BiGa₃N₄ (Pm, #6) / GFN1-xTB (tight binding) / Hill-averaged shear modulus G_H 27.87 GPa / Young's modulus E in the Hill approximation 75.99 GPa / ν (Hill average) 0.363 / speed of sound (longitudinal, polycrystalline) 4.358 km/s / isotropic aggregate V_S 2.019 km/s / Debye temperature derived from elastic moduli 278.3 K
theta-TaN (P6̄m2, #187) / PET-MAD-S 1.6 (machine-learned potential) / Hill-averaged shear modulus G_H 222.0 GPa / Young's modulus E in the Hill approximation 519.0 GPa / single-crystal elastic constant C11 549.1 GPa / single-crystal elastic constant C12 134.6 GPa / single-crystal elastic constant C13 74.04 GPa / single-crystal elastic constant C33 692.4 GPa [experiment: TaN (ε, P-62m): Young's modulus = 575.65 GPa (293 K)]
AsAl2BN4 (Pm) / PET-OMat-S (machine-learned potential) / Hill-averaged shear modulus G_H 60.46 GPa / Young's modulus E in the Hill approximation 163.0 GPa / ν (Hill average) 0.348 / speed of sound (longitudinal, polycrystalline) 7.886 km/s / isotropic aggregate V_S 3.810 km/s / Debye temperature derived from elastic moduli 596.7 K
LaY₂N₃ (P3̄m1, #164) / GGA-PBEsol / Hill-averaged shear modulus G_H 103.2 GPa / Young's modulus E in the Hill approximation 253.4 GPa / single-crystal elastic constant C11 283.0 GPa / single-crystal elastic constant C12 83.88 GPa / single-crystal elastic constant C13 89.56 GPa / single-crystal elastic constant C33 306.4 GPa
LiInO2 (P4/nmm) / PBE+D3(BJ) / Hill-averaged shear modulus G_H 44.65 GPa / Young's modulus E in the Hill approximation 118.2 GPa / single-crystal elastic constant C11 168.3 GPa / single-crystal elastic constant C12 55.49 GPa / single-crystal elastic constant C13 83.64 GPa / single-crystal elastic constant C33 251.8 GPa
MnAl₂TiO₆ (R3, #146) / PET-OMat-S (machine-learned potential) / Hill-averaged shear modulus G_H 87.60 GPa / Young's modulus E in the Hill approximation 226.8 GPa / single-crystal elastic constant C11 331.5 GPa / single-crystal elastic constant C12 145.5 GPa / single-crystal elastic constant C13 99.69 GPa / single-crystal elastic constant C33 309.4 GPa
PtIrCu₂ (R3m, #160) / SevenNet-l3i5 (machine-learned potential) / Hill-averaged shear modulus G_H 71.15 GPa / Young's modulus E in the Hill approximation 192.9 GPa / single-crystal elastic constant C11 387.2 GPa / single-crystal elastic constant C12 204.9 GPa / single-crystal elastic constant C13 127.6 GPa / single-crystal elastic constant C33 330.8 GPa
cubic ZrO₂ (Fm3̄m, #225) / GGA-PBEsol / Hill-averaged shear modulus G_H 128.8 GPa / Young's modulus E in the Hill approximation 334.3 GPa / single-crystal elastic constant C11 568.9 GPa / single-crystal elastic constant C12 129.2 GPa / single-crystal elastic constant C44 88.63 GPa [experiment: Young's modulus = 210 GPa (cubic), C11 = 410 GPa (cubic, single crystal), C12 = 110 GPa (cubic, single crystal, Y2O3-stabilised, 4-20 wt% Y2O3), C44 = 60 GPa (cubic, single crystal, Y2O3-stabilised, 4-20 wt% Y2O3); ZrO2 (monoclinic, P21/c): shear modulus = 97 GPa (polycrystal, extrapolated to zero porosity)]
ThZr₂O₆ (P3̄1m, #162) / SevenNet-0 (machine-learned potential) / Hill-averaged shear modulus G_H 57.85 GPa / Young's modulus E in the Hill approximation 154.3 GPa / highest Γ-point phonon frequency of the simulation cell 639.9 cm-1 / ν (Hill average) 0.334 / speed of sound (longitudinal, polycrystalline) 5.996 km/s / isotropic aggregate V_S 2.997 km/s
Li₂TiWO₆ (P4/m, #83) / GGA-PBEsol / Hill-averaged shear modulus G_H 105.2 GPa / Young's modulus E in the Hill approximation 258.2 GPa / single-crystal elastic constant C11 251.5 GPa / single-crystal elastic constant C12 104.3 GPa / single-crystal elastic constant C13 63.19 GPa
ordered HgS₀.₅Te₀.₅ (R3m, #160) / Stillinger-Weber (force field) / Hill-averaged shear modulus G_H 16.15 GPa / Young's modulus E in the Hill approximation 43.80 GPa / single-crystal elastic constant C11 70.64 GPa / single-crystal elastic constant C12 39.47 GPa / single-crystal elastic constant C13 38.99 GPa / single-crystal elastic constant C33 82.78 GPa
TaSbO5 (Pmc21) / GGA-PBEsol / Hill-averaged shear modulus G_H 67.49 GPa / Young's modulus E in the Hill approximation 181.6 GPa / ν (Hill average) 0.345 / speed of sound (longitudinal, polycrystalline) 6.592 km/s / isotropic aggregate V_S 3.203 km/s
LaScB₂S₆ (R3̄, #148) / PET-OMat-S+D3(BJ) (machine-learned potential) / Hill-averaged shear modulus G_H 11.35 GPa / Young's modulus E in the Hill approximation 32.23 GPa / single-crystal elastic constant C11 111.3 GPa / single-crystal elastic constant C12 62.90 GPa / single-crystal elastic constant C13 52.31 GPa / single-crystal elastic constant C33 69.51 GPa
PbCdPF (P4/nmm, #129) / optB88-vdW / Hill-averaged shear modulus G_H 19.68 GPa / Young's modulus E in the Hill approximation 52.95 GPa / single-crystal elastic constant C11 109.5 GPa / single-crystal elastic constant C12 37.31 GPa / single-crystal elastic constant C13 40.82 GPa
In₂CO (P3m1, #156) / SevenNet-l3i5 (machine-learned potential) / Hill-averaged shear modulus G_H 37.13 GPa / Young's modulus E in the Hill approximation 98.48 GPa / single-crystal elastic constant C11 172.7 GPa / single-crystal elastic constant C12 87.26 GPa / single-crystal elastic constant C13 73.65 GPa / single-crystal elastic constant C33 93.02 GPa
BiSb (P6₃/mmc, #194) / PBE+D3(BJ) / Hill-averaged shear modulus G_H 18.89 GPa / Young's modulus E in the Hill approximation 50.66 GPa / total energy with respect to the R3m structure 94.47 meV/atom